First-principles data

Ru(CH$_{3}$)(CO)$_{2}$* dissociation into Ru(CO)$_{2}$* and CH$_{3}$* on Ru(0001) / harmonic transition-state theory on RPBE//rev-vdW-DF2 (remark: no saddle, as the path falls straight to the products) / log10 of the forward rate constant in s⁻¹ (200 °C): 9.8 / log10 of the forward rate constant in s⁻¹ (300 °C): 10.4 / log10 of the forward rate constant in s⁻¹ (400 °C): 10.8 / log10 of the backward rate constant in s⁻¹ (300 °C, per site at unit coverages): 10.0